Calculated properties

Compound; Space group; Theory; Remark; Orientationally averaged effective hole mass (harmonic average) [m_0]
NaLaTi2O6; No. 123; r²SCAN; doubtful; 1.415